Y2Ag2SiGe in P-3m1, 2 + 2 superlattice by DFT-r2SCAN → formation enthalpy -0.63 eV per atom
ordered Ta₀.₅Nb₀.₅S₂ in P6̄m2, 1 + 1 superlattice by DFT (LDA) (remark: doubtful: it includes the strain energy of another functional's geometry) → formation enthalpy -1.20 eV per atom